rev-vdW-DF2 predicts that MoI4 on Mo(110) with 3.6 preadsorbed C2H5 per nm² (supercell area of 1.12 nm²) (remark: an adsorbed state may be short-lived; it may split as it lands) has a minimum Mo-Mo bond length between adsorbate and surface of 2.56 angstrom, a d_min(I–Mo), adsorbate I to surface Mo of 2.83 angstrom and a longest intra-adsorbate Mo-I bond length of 2.90 angstrom.